| crystal | symmetry | case | functional | remark | result |
|---|---|---|---|---|---|
| hydrogenated amorphous silicon carbide (a-SiC:H, 42 at.% H, Si$_{40}$C$_{44}$H$_{60}$ cell) | - | reaction Si-H + HCl → Si-Cl + H2 of one molecule with one Si-H bond, at one 1.48 Å bond picked as typical, with the attacked Si bonded to H at 1.48, C at 1.92, C at 1.93 and C at 2.03 Å, and the leaving H to 1 Si, with the molecule beside it, before it reacts | r²SCAN+rVV10 | the glass is a bond-switching model | distance of the departing hydrogen atom from the attacked silicon atom 1.49 angstrom; separation between the Si under attack and the incoming molecule's Cl 4.84 angstrom; d(Cl_molecule–H_transferred) 1.32 angstrom; d(H_leaving–H_transferred) 2.83 angstrom |
| 4H-SiC | - | zinc substituting for carbon (ZnC), polytype 4H, site C(h), charge state 0, 2 unpaired e⁻, defect conc. 1E20/cm³ | PBEsol (partly with r²SCAN force constants) + T-matrix and Boltzmann transport | the same calculation in r2SCAN missed its lab check; leaves out scattering by the defect's spin or reorientation; from a small supercell, whose images affect the defect strongly; sensitive to a small gap between the defect's levels | ⟨τ$_{ph}$-def⁻¹⟩ at 2 THz (mass difference only) 0.34 ns⁻¹; ⟨τ$_{ph}$-def⁻¹⟩ at 3 THz (mass difference only) 2.1 ns⁻¹; ⟨τ$_{ph}$-def⁻¹⟩ at 4 THz (mass difference only) 9.7 ns⁻¹; ⟨τ$_{ph}$-def⁻¹⟩ at 6 THz (mass difference only) 150 ns⁻¹; ⟨τ$_{ph}$-def⁻¹⟩ at 8 THz (mass difference only) 92 ns⁻¹; ⟨τ$_{ph}$-def⁻¹⟩ at 12 THz (mass difference only) 59 ns⁻¹ |
| MoP | P-6m2 | free-standing 0.96 nm diameter [0001] nanowire, 16 atoms per repeat, as Mo8P8, 300 K, current along the wire | PBEsol on rescaled r²SCAN geometries | not checked against measurements; functionals differ widely on its moments | ballistic conductance at E − E$_F$ = -0.2 eV 6.95 G₀; ballistic conductance at E − E$_F$ = -0.1 eV 5.55 G₀; ballistic conductance at E − E$_F$ = +0.1 eV 4.25 G₀; ballistic conductance at E − E$_F$ = +0.2 eV 5.91 G₀ |
| CuAl$_2$ | I4/mcm | freestanding (110) thin film (t = 1.84 nm), 17-layer slab, Al-terminated on both sides, outermost Al–Al interlayer spacing 1.35 Å before relaxation, ordered O adlayer on the top surface at 4.9 atoms/nm², transport along [1$\bar{1}$$\bar{1}$] at 300 K | RPBE on rescaled r²SCAN geometries | not checked against measurements | ballistic conductance per unit width for a Fermi level shift of -0.2 eV 14.6 G₀/nm; ballistic conductance per unit width for a Fermi level shift of -0.1 eV 14.0 G₀/nm; ballistic conductance per unit width for a Fermi level shift of +0.1 eV 14.2 G₀/nm; ballistic conductance per unit width for a Fermi level shift of +0.2 eV 14.2 G₀/nm |